Simulation summary

Within HSEsol, Au8 Cu2 Mn1 (C2/m, monoclinic) (under biaxial strain of -0.75% in the (100) plane) is found to have a calculated E_gap of 0.00 eV. Within hybrid DFT (HSE06), Ge1 Mo3 (P6_3/mmc, hexagonal) is found to have a heat of formation of 0.02 eV atom⁻¹. Experimentally, Ge1 Mo3 (Pm-3n) has a formation enthalpy of -21 kJ/mol. Ba2 Cu2 O2 S2 Zn1 (I4/mmm, tetragonal) (using the Sr2Cu2ZnO2S2 cell parameters) was studied in r²SCAN0, where its calculated smallest direct gap equals 3.656 eV. Ga3 Ir1 Zr2 (R-3m, rhombohedral) was studied in DFT (r2SCAN), where its average DOS within approximately ±0.2 eV of the Fermi level equals 0.504 states/eV per atom. Hf1 Ni2 Ru4 Zn1 (Amm2, orthorhombic) was studied in DFT (r2SCAN), where its V/N equals 13.7 Å3/atom. FePdNi (C2/m) was studied in AM05, where its calculated E_gap equals 0.00 eV. Within CHGNet 0.3.0 (machine-learned potential), Bi1 Li1 O6 Si2 (R3, rhombohedral) is found to have a V/N of 9.4 Å3/atom. Within DFT (LDA), Hg3 S2 Sn3 Te4 (P4mm, tetragonal) (using the Pb3Sn3S2Te4 cell parameters) is found to have an average DOS within approximately ±0.4 eV of the Fermi level of 0.363 states/eV per atom. Hg4 Pb1 Te5 (I-4m2, tetragonal) was studied in AM05, where its calculated smallest direct gap equals 0.433 eV. CoCd2 (Fddd) was studied in PET-OMat-S (machine-learned potential), where its bulk modulus K equals 70 GPa. Within TASK, Cd2 Hg2 S3 Se1 (Pm, monoclinic) is found to have a calculated E_gap of 1.13 eV. Bi1 La6 O6 Sb1 (Cm, monoclinic) was studied in hybrid DFT (HSE06), where its calculated smallest direct gap equals 1.297 eV. Within evGW0@r²SCAN, Al1 O6 Sc3 (R3, rhombohedral) is found to have a calculated smallest direct gap of 7.451 eV and a 50th-percentile optical transition energy of 11.35 eV. Within DFT (PBEsol), ZrTiNbSb (I4/mmm) is found to have a heat of formation of -0.39 eV atom⁻¹. Within DFT (r2SCAN), Ni2Cu3Pt3Al2 (Pm) (on the lattice of Ni2Cu3Ag3Al2) is found to have a calculated E_gap of 0.00 eV. Within PET-OMat-S (machine-learned potential), Al2 Pu1 (Cmmm, orthorhombic) (remark: doubtful: it relaxed to a cell whose proportions differ from the given one's by over 8%) is found to have a bulk modulus K of 61 GPa. ZnGa2Po4 (Aem2) was studied in DFT (r2SCAN) (remark: doubtful: it includes the strain energy of another functional's geometry), where its heat of formation equals -0.26 eV atom⁻¹. Co1 Ge1 La2 Si1 (Cm, monoclinic) (-2.4% uniaxial deformation along [100]) was studied in DFT (PBEsol), where its average DOS within approximately ±0.2 eV of the Fermi level equals 0.796 states/eV per atom, its strain energy Es equals 3.019 meV/atom and its uniaxial stress (tension positive) equals -1.887 GPa. Within OFR2, F4 La2 Se2 Sr1 (I4/mmm, tetragonal) is found to have a V/N of 18.6 Å3/atom. Cr1 Hf2 Zn1 (P4/mmm, tetragonal) (using the Ti2CrZn cell parameters) was studied in DFT (PBEsol), where its average DOS within approximately ±0.2 eV of the Fermi level equals 0.863 states/eV per atom, its average Fermi velocity equals 3.501 10⁵ m/s, its isotropic shear modulus μ (Hill approximation) equals 72.43 GPa, its aggregate Young's modulus Y (VRH) equals 198.0 GPa, its elastic stiffness c11 equals 353.5 GPa and its elastic stiffness c12 equals 216.1 GPa. Ce1 S1 (Fm-3m, cubic) was studied in DFT (r2SCAN), where its average DOS within approximately ±0.2 eV of the Fermi level equals 1.987 states/eV per atom, its average Fermi velocity equals 1.194 10⁵ m/s, its isotropic shear modulus μ (Hill approximation) equals 56.78 GPa, its aggregate Young's modulus Y (VRH) equals 140.9 GPa, its elastic stiffness c11 equals 242.8 GPa and its elastic stiffness c12 equals 14.46 GPa. Within DFT (PBEsol), ordered Sc0.2Al0.8N (Imm2, orthorhombic) is found to have an average electron effective mass of 0.51 m_e. Within hybrid DFT (HSE06), C3 Cr4 O1 (Cmmm, orthorhombic) is found to have a calculated E_gap of 0.00 eV. Pt3 V1 (P6_3/mmc, hexagonal) was studied in DFT (PBEsol), where its average DOS within approximately ±0.2 eV of the Fermi level equals 1.140 states/eV per atom, its spin polarization P close to the Fermi level equals 7.94 %, its isotropic shear modulus μ (Hill approximation) equals 88.70 GPa, its aggregate Young's modulus Y (VRH) equals 240.4 GPa, its largest single-site spin moment (m_max) equals 0.484 μ_B and its energy relative to the Pm-3m phase equals -6.98 meV/atom. In experiments on Pt3 V1 (phase not stated), the ordered moment is 1 μB (for V, 1.7 K, atomically ordered).